First-principles data

Sb2 Si1 Zr6 (P-62m, hexagonal) was studied in r2SCAN, where its bulk elastic modulus equals 122 GPa. Within r2SCAN+rVV10, Ba11Ga9C60 (Amm2) (remark: the magnetic order is undecided) is found to have a magnetic moment per atom of 0.01 μ_B/atom. Within r2SCAN+rVV10, Tl2VO4(AsO4) (I-4) is found to have a formation enthalpy of -1.53 eV per atom. Within r2SCAN, Ca2 K1 O10 Ta3 (P2$_1$, monoclinic) is found to have a flatness of the crystal's equilibrium form of 1.87, a relative area of the most exposed facet family in the Wulff construction of 50 % and a weighted surface energy γ̄ (Wulff shape) of 0.94 J m-2. Within DD-r2SCANH with spin-orbit coupling, Ag2 Hg1 S2 Se2 Si1 (C2, monoclinic) is found to have a DD-r²SCANH direct–fundamental gap difference E$_g$,dir − E$_g$ of 0.14 eV. Al2 Ca1 Cu3 O12 Ta2 (Pn-3, cubic) was studied in r2SCAN, where its calculated density equals 6.96 g cm⁻³ and its cohesive energy of the solid equals 6.05 eV per atom. B6 V5 (I4$_1$/amd, tetragonal) was studied in r2SCAN, where its cell volume per atom equals 8.6 A^3/atom. The (010) surface of B4As3P (Pmn21) was studied in r2SCAN, where its surface energy per unit area equals 1.28 J m-2. Within SCAN, Al14 Be1 C12 Si1 (Cm, monoclinic) is found to have a formation enthalpy of -0.20 eV per atom. CaPtSiO5 (C2/c) was studied in r2SCAN, where its calculated density equals 6.11 g cm⁻³, its E$_{compound}$ − E$_{competing}$ phases equals 47 meV per atom and its cohesive energy of the solid equals 5.56 eV per atom. Within r2SCAN, Al1 As2 Cd1 In1 S2 Zn1 (P2$_1$, monoclinic) is found to have a bulk elastic modulus of 65 GPa. A neutral vacant Be site in Be1 P2 Si1 (I-42d, tetragonal) (beryllium chemical potential at its upper limit) was studied in r2SCAN, where its formation energy equals 3.86 eV.